At the r2SCAN level, hexagonal Hg₃AsS₄F (No. 186) shows a magnetic moment per atom of 0.00 Bohr magnetons per atom.

According to r2SCAN, hexagonal PdScAs (No. 189) has a G-modulus of 56 GPa.

At the r²SCAN+U level, orthorhombic Hf₂MnSrO₆ (No. 31) shows an enthalpy of formation of -3.37 eV per atom.

According to PBE+U, monoclinic VNiLiF₇ (No. 5) (remark: the magnetic order is undecided) has a maximum atomic magnetic moment μ_max of 1.76 μ_B, a saturation magnetic polarisation J_s of 0.10 T and an energetic preference for ferromagnetism over the lowest-lying alternative ordering of -1 meV per magnetic atom.

At the r2SCAN level, orthorhombic Lu₂Te₃ (No. 70) shows a G-modulus of 25 GPa and a tensile modulus of 62 GPa.

At the r²SCAN+rVV10 level, rhombohedral SrNa₄As₂ (No. 166) shows a volume per atom of 25.0 Å³/atom.

At the r2SCAN level, tetragonal AlSrLiP₂ (No. 119) shows a volume per atom of 19.8 Å³/atom.

At the r2SCAN level, orthorhombic PbIr₄LaB₄ (No. 22) shows an incompressibility of 192 GPa.

At the r2SCAN level, orthorhombic RhNbGe (No. 62) shows an enthalpy of formation of -0.67 eV per atom.

According to r²SCAN+rVV10, δ-TaON has an enthalpy of formation of -2.14 eV per atom.

At the r²SCAN+U level, Cs5K2Fe2F11 (Cm) shows a volume per atom of 20.3 Å³/atom.

According to r²SCAN+U, monoclinic CrMnLiO₃ (No. 5) has a maximum atomic magnetic moment μ_max of 4.19 μ_B, a saturation magnetic polarisation J_s of 0.61 T and an energetic preference for ferromagnetism over the lowest-lying alternative ordering of -61 meV per magnetic atom.